Simulation summary

| compound | method | remark | reaction threshold energy from thermochemistry at 0 K [eV] |
|---|---|---|---|
| gas-phase dissociative ionization e⁻ + BMe(OiPr) → B(OiPr)⁺ + CH3 + 2 e⁻ | CCSD(T)//ωB97X-D3(BJ) | not checked against measurements | 10.93 |